Computed values

Calculations on BaV2PbO6 [P4/mmm] with WC yield a computed bandgap energy of 0.0 eV. Calculations on C4H8N10O8 [P-1] with PBEsol+D3(BJ) yield a computed bandgap energy of 2.6 eV.